DFT results

With r2SCAN+rVV10, we obtain for a surface Mo atom (bonded to 10 Mo; level with the surface's top heavy atom; one of 16 alike) of bare Mo(110) a shortest Mo-Mo bond distance of 2.65 Å and a longest Mo–Mo bond length of 3.14 Å.